1. SnZrS4 in Cm, nanosheet, 2 layers: HSE06+D3 calculated band gap 1.2 eV
2. ZnTi2N MAX phase, nitrogen-site phosphorus, 1 in 8: SOGGA (remark: doubtful: it includes the strain energy of another functional's geometry) substitution energy 3.7 eV
3. Sc2PBi(11-20) surface in P6_3/mmc, 7.6 Å film: DFT (r2SCAN) electronic DOS in a window of about ±0.2 eV centered on the Fermi energy 0.187 states/eV per atom
4. BeZnTe2 in I-42d: DFT (PBEsol) cell volume per atom 25 Å^3/atom
5. NiNaO2(100) surface in Pmmn, 11.2 Å film: r2SCAN+rVV10 magnetic moment per atom 0.4 μ_B/atom
6. SnZnY2 in P-1, tin-site arsenic, 1 in 8: hybrid DFT (HSE06) substitution energy -1.1 eV
7. Rb3Na6Sb2AsO12 in I222: DFT (PBEsol) mixing enthalpy with respect to I-42m RbNa2SbO4 and I-42m RbNa2AsO4 3.018 meV/atom
8. Ga4Au6Sr in P-6m2, neutral vacant gallium site (8-fold site), 33-atom cell, from the pure elements: hybrid DFT (HSE06) (remark: doubtful: it includes the strain energy of another functional's geometry) formation enthalpy 1.2 eV
9. RuZr3O, slab model of the (110) surface, about 9 Å thick (on the ordered crystal's own axes), with Ti for the outermost Zr: DFT (PBEsol) ⟨dNN⟩ 2.237 Å, distance between the outermost atomic planes 7.844 Å, dNN between a substituted site and the rest of the film 1.976 Å
10. PbCa2Br6, nanosheet: DFT (PBEsol) conduction band minimum below the vacuum level 3.4 eV
11. Ta2S3 in P6_322, tantalum-site niobium (site 1 of 3), 1 in 24: DFT (r2SCAN) electronic DOS in a window of about ±0.4 eV centered on the Fermi energy 0.447 states/eV per atom
12. SrBaF2 in R-3m: DFT (r2SCAN) ΔHf -3.1 eV per atom
13. Ir2CoFe13 in P4/mmm: r2SCAN+rVV10 electronic DOS in a window of about ±0.4 eV centered on the Fermi energy 0.551 states/eV per atom, spin polarisation in the vicinity of the Fermi level -29.33 %, maximum local spin moment 2.938 μ_B, mixing enthalpy with respect to P4/mmm Fe13Ir3 and P4/mmm Fe13Co3 0.740 meV/atom
14. Al5GaP4As2 in P3m1, aluminum-site zinc (site 1 of 5), 20% Zn: TASK (remark: doubtful) calculated maximum gap around the Fermi energy 1.140 eV
15. Mg5YPt in Cmcm: optB88-vdW electronic DOS in a window of about ±0.4 eV centered on the Fermi energy 0.462 states/eV per atom
16. ZnNi2Co(100) surface in I4/mmm, 3.5 Å film: hybrid DFT (HSE06) calculated band gap 0.0 eV